Simulation summary

Q: What does ωB97X-D3(BJ) give for gaseous SrMe2 (name: dimethylstrontium)?
A: The central atom–ligand distance d(Sr–C) is 2.534 Å and the ∠C–Sr–C is 121 °.

Q: What does ωB97X-D3(BJ) give for gaseous SrCp⁻ (singlet, anion of: (cyclopentadienyl)strontium)?
A: The central atom–ligand distance d(Sr–C) is 2.843 Å.